Within HSE06 hybrid DFT, Ca<sub>5</sub>Bi<sub>2</sub>O<sub>2</sub> (calcium bismuth oxide) (P4/mmm) (+1.2% biaxial strain in the (001) plane) is found to have a theoretical smallest direct gap of 1.505 eV, a median energy of the optical transitions of 4.577 eV, an energy relative to the unstrained cell of 2.520 meV/atom and a mean in-plane stress, positive in tension of 1.470 GPa.

TaFeGa<sub>5</sub> intermetallic (P4/mmm) (-1.5% biaxial strain in the (001) plane) was studied in r2SCAN meta-GGA, where its volume equals 14.9 Å³/atom.

BiGaCl<sub>6</sub> (bismuth gallium chloride) (R-3) was studied in DFT (PBEsol) (remark: doubtful), where its hole mass (harmonic mean over directions) equals 1.342 m_e.

In4BAs4Sb (R3m) was studied in v2-sregTM, where its density of states within about 0.2 eV of the Fermi level equals 0.064 states/eV per atom.

Within DFT (PBEsol), TaVCo<sub>4</sub>Mo<sub>2</sub> intermetallic (P-4m2) is found to have a volume of 12.6 Å³/atom.

Within TPSS, barium platinate (BaPtO3) (P6_3/mmc, no. 194) (remark: doubtful) is found to have a hole mass (harmonic mean over directions) of 2.045 m_e.

Within DFT (PBEsol), Ti<sub>3</sub>VRu<sub>4</sub> intermetallic (P4/mmm) (on the lattice of Ti3VFe4) is found to have a theoretical band gap of 0.00 eV.

Mg5STe4 (Imm2) was studied in r2SCAN meta-GGA, where its formation energy equals -1.15 eV/atom.

Y4PtGa3 (Imm2) was studied in r2SCAN meta-GGA, where its longest distance from Pt to its first shell of neighbours equals 3.037 Å.

Cr<sub>3</sub>FeS<sub>4</sub> (chromium iron sulfide) (I-42m) was studied in TM, where its net magnetic moment equals 1.39 μB/atom.

Within PET-MAD-S 1.6 (machine-learned potential), Y<sub>3</sub>PdIn<sub>5</sub> intermetallic (P-62m) is found to have a bulk modulus of 74 GPa.

Within TM, As1 In6 N1 P4 (P3m1) is found to have a formation energy of -0.04 eV/atom.

C<sub>3</sub>H<sub>6</sub>Cl<sub>6</sub>Si<sub>3</sub> (P-1) (at 2 GPa) was studied in r2SCAN+D3(BJ) (remark: without LO-TO splitting), where its highest zone-center phonon frequency equals 3132 cm-1.

Al2 As1 Ga2 N3 (P3m1) was studied in r2SCAN meta-GGA, where its lattice constant a equals 3.329 Å, its lattice constant c equals 11.18 Å, its density equals 4.804 g/cm³, its mean distance to the nearest neighbour equals 1.971 Å, its shortest distance from As to its first shell of neighbours equals 2.299 Å and its longest distance from As to its first shell of neighbours equals 2.456 Å.

MgHgZnSe3 (Imm2) was studied in SevenNet-l3i5+D3(BJ) (machine-learned potential), where its bulk modulus equals 51 GPa.

Within PBEsol+SOC, BaMnAlIn2 (P4/mmm) is found to have a density of states within about 0.2 eV of the Fermi level of 0.450 states/eV per atom.